Computed values

At the optB88-vdW level, Ge4Si7Sn3 (#8) (+3.6% biaxial strain parallel to (010)) shows a volume of 26.0 Å³ per atom.
According to PBE+D3(BJ), NbSbTe4 (#187) (uniaxial strain ∥ [1-100]: +2.4%, transverse dimensions constant) has a computed band gap of 0.00 eV.
At the PET-MAD-S 1.6 (machine-learned potential) level, Ta2NbN3 (tantalum niobium nitride) (#189) (biaxially strained by -1.5% in the (0001) plane, cell otherwise fixed) shows an energy relative to the unstrained cell of 10.89 meV/atom and a mean in-plane stress, positive in tension of -11.23 GPa.
According to PET-OMAD-S (machine-learned potential), TlAlSb2 (thallium aluminum antimonide) (#115) (+1.5% shear deformation between [100] and [001]) (remark: without LO-TO splitting) has a highest zone-center phonon of 292 cm⁻¹.
According to rev-vdW-DF2, Ge2As2STe4 (R3m) (+2% biaxial strain in the (0001) plane, other dimensions held) has a mean distance to the nearest neighbour of 2.808 Å, a shortest distance from As to its first shell of neighbours of 2.850 Å and a longest distance from As to its first shell of neighbours of 3.054 Å.
According to SevenNet-0 (machine-learned potential), ordered PdGe0.25Si0.75 (#11) (remark: without LO-TO splitting) has a highest zone-center phonon of 329 cm⁻¹.
According to DFT-r2SCAN, Hg3S2Se (#156) has a lowest optical phonon at the zone centre (negative if imaginary) of 18.21 cm⁻¹.
According to PET-OMat-S (machine-learned potential), intermetallic CuPdNiZn (#216) has a volume of 12.9 Å³ per atom.